Simulation summary

Task: estimate the r2SCAN meta-GGA result for Zn$_{3}$AlSbTe$_{3}$ (Pmn2$_{1}$).
Answer: density 5.25 g/cm³, energy above competing phases 5 meV/atom and cohesive energy 2.66 eV/atom